When gallium at the zinc position (Ga_Zn) (12-fold site) in C14 TiZn2 (1 in 24) is calculated with DFT (r2SCAN), the electronic density of states near the Fermi level (within about 0.4 eV) is 0.434 states/eV per atom, the near-EF spin polarization is -7.68 % and the highest spin magnetic moment among all atomic sites is 1.190 μ_B.